{"compound": "C", "space_group": "Fd-3m", "system": "Se on C's site, charge +1, 1 unpaired electron, no free-carrier scattering, 1e20 defects/cm³, 300 K, relaxation-time approximation", "method": "PBEsol (partly with r2SCAN force constants) + T-matrix and Boltzmann transport", "remark": "the same calculation in r2SCAN missed its lab check on dopants that give free carriers; leaves out scattering by the defect's spin or reorientation; from a small supercell, whose images affect the defect strongly", "vibrational frequency below which modes carry 50% of the phonon heat flux [THz]": 14, "phonon MFP Λ at κ_cum/κL = 50% [nm]": 65}
{"compound": "zinc-blende GaP", "space_group": "F-43m", "system": "Cr on Ga's site, charge -1, 4 unpaired electrons, no free-carrier scattering, 1e20 defects/cm³, 300 K, relaxation-time approximation", "method": "PBEsol (partly with r2SCAN force constants) + T-matrix and Boltzmann transport", "remark": "the same calculation in r2SCAN missed its lab check on dopants that give free carriers; the defect's scattering is probably a little low; leaves out scattering by the defect's spin or reorientation; rough, as its electronic state depends on the k-points; sensitive to a small gap between the defect's levels", "vibrational frequency below which modes carry 50% of the phonon heat flux [THz]": 2.8, "phonon MFP Λ at κ_cum/κL = 50% [nm]": 58}
{"compound": "4H-SiC", "space_group": "P63mc, hexagonal", "system": "Ti_C defect, 4H, h-site C, charge +1, 1 unpaired electron, Ti relaxed away from the site like an interstitial beside a vacancy, defect density 1e20 cm⁻³, without free-carrier scattering, at 300 K in the relaxation-time approximation", "method": "r2SCAN + T-matrix and Boltzmann transport", "remark": "this method missed its lab check on dopants that give free carriers; the defect's scattering is probably a little low; leaves out scattering by the defect's spin or reorientation", "vibrational frequency below which modes carry 50% of the phonon heat flux [THz]": 2.4, "phonon MFP Λ at κ_cum/κL = 50% [nm]": 2200}
{"compound": "zinc-blende GaAs", "space_group": "F-43m, cubic", "system": "P_i defect, -1 charge state, 1 × 10²⁰ defects per cm³, at 300 K within the relaxation time approximation, excluding scattering by free carriers", "method": "HSE06 (partly with r2SCAN force constants) + T-matrix and Boltzmann transport", "remark": "the same calculation in r2SCAN missed its lab check on dopants that give free carriers; the defect's scattering is probably a little low; from a small supercell, whose images affect the defect strongly", "vibrational frequency below which modes carry 50% of the phonon heat flux [THz]": 1.5, "phonon MFP Λ at κ_cum/κL = 50% [nm]": 82}